Calculated properties

* F/Si(100)-(2×1) with F-Si-Si-F dimers, etch step (*Si)CF3 + F2(g) → *SiF + CF4(g) (F2 breaking the last C-Si back bond; once the site has reacted with 2 F2; C in place of the reacting Si atom), 1.18 nm² surface cell: r²SCAN+rVV10 (remark: may include the relief of strain in an etched pit) dipole moment change Δμ<sub>z</sub> per cell (z pointing out of the surface, after minus before the step, any volatile product removed) 0.01 e Å
* α-cristobalite SiO2(101) with 4.9 single silanols per nm², etch step (*CH2)(*O)2SiF + H2O(g) → (*CH2)(*O)SiF(OH) + *OH (H2O breaking the Si-O back bond; CH2 in place of one of the site's O neighbours), 1.63 nm² cell: r²SCAN+rVV10 outward supercell dipole with surface-bound products minus that of the starting surface 0.24 e Å